Compound	Space group	System	Method	Remark	Result	expt.
POFCl₂	P2₁/c, monoclinic	under 6 GPa pressure	r2SCAN+D4	-	calculated smallest direct gap 6.131 eV	-
BeNaSb	P6₃/mmc, hexagonal	-	DD-r2SCANH	-	calculated smallest direct gap 2.346 eV	-
chalcopyrite ZnSiN₂	-	biaxially strained by +1.2% in the (001) plane	DFT-HSE06	-	calculated smallest direct gap 4.702 eV	-
Ga₂InB₂P₅	R3m, rhombohedral	under 1.5 GPa pressure	HISS	-	calculated smallest direct gap 1.508 eV	-
ZnCd₂Te₃	Cmc2₁, orthorhombic	-	DFT-HSE06	-	calculated smallest direct gap 1.694 eV	-
NbInTlRbTe₄	I222, orthorhombic	-	PBE0	-	calculated smallest direct gap 2.343 eV	-
HgMgC₄N₄S₄	I4̄, tetragonal	-	DFT-HSE06	-	calculated smallest direct gap 3.884 eV; hole mass (harmonic mean over directions) 3.078 m_e	-
Ga₅PAs₄	I4̄m2, tetragonal	biaxially strained by +0.8% in the (001) plane	TM	doubtful: the cell may not be fully relaxed	calculated smallest direct gap 0.979 eV	unstrained GaP0.2As0.8 (alloy, F-43m): band gap = 1.65 eV (300 K, direct, electroreflectance)
La₂SrTe₂F₄	I4/mmm, tetragonal	cell parameters taken from SrLa₂Se₂F₄	DFT-HSE06	-	calculated smallest direct gap 1.025 eV	-
In₂S₃	R3̄c, rhombohedral	biaxially strained by +1% in the (101̄0) plane, cell otherwise fixed	DFT-HSE06	-	calculated smallest direct gap 1.496 eV; energy relative to the unstrained cell 2.466 meV/atom; mean in-plane stress, positive in tension 1.747 GPa	unstrained In2S3 (β, I41/amd): smallest direct gap = 2.03 eV (300 K, optical)
YNa₃P₂O₈	C2/m, monoclinic	-	DFT-HSE06	-	calculated smallest direct gap 6.706 eV	-
majindeite (Mo₃Mg₂O₈)	-	-	DFT-HSE06	doubtful: the cells may differ in a second way, such as a distortion that only some of them made, so their differences needn't come from the stated change	calculated smallest direct gap 1.945 eV	-